First-principles data

| Compound | Symmetry | Case | Functional | Result |
|---|---|---|---|---|
| Ca2TiNbO6 | P4/mmm | - | MACE-MPA-0 (machine-learned potential) | lowest optical phonon at the zone centre (negative if imaginary) -114.8 cm⁻¹ |
| GaBNP | P-6m2, no. 187 | +0.5% biaxial strain in the (0001) plane | PBE+D3(BJ) | lowest optical phonon at the zone centre (negative if imaginary) 25.51 cm⁻¹ |
| NaZnAs | P4/nmm, no. 129 | +0.75% biaxial strain in the (001) plane | r2SCAN | lowest optical phonon at the zone centre (negative if imaginary) 70.69 cm⁻¹ |
| TaS2 | - | freestanding sheet | PET-OMAD-S (machine-learned potential) | lowest optical phonon at the zone centre (negative if imaginary) 225.7 cm⁻¹ |
| Cs2PdC2 | P-3m1, no. 164 | - | PBEsol | lowest optical phonon at the zone centre (negative if imaginary) 26.12 cm⁻¹; mean electronic relative permittivity 5.462; long-wavelength refractive index (mean over directions) 2.337 |
| rocksalt AgF | - | +1.2% uniaxial strain along [001] | LDA | lowest optical phonon at the zone centre (negative if imaginary) 195.7 cm⁻¹ |
| AlTaO4 | Cmmm | +1.8% shear strain between [100] and [001] | PBE | lowest optical phonon at the zone centre (negative if imaginary) 94.49 cm⁻¹ |
| Sn2NbZrO6 | P4/mmm | - | SevenNet-0 (machine-learned potential) | lowest optical phonon at the zone centre (negative if imaginary) -168.7 cm⁻¹ |